First-principles data

When TaZn2 (Fd-3m) is calculated with PBEsol, the average volume per atom is 14.3 Å³ per atom. When CdZn2S3 (I-4m2) is calculated with PET-OMAD-S (machine-learned potential), the average volume per atom is 20.9 Å³ per atom.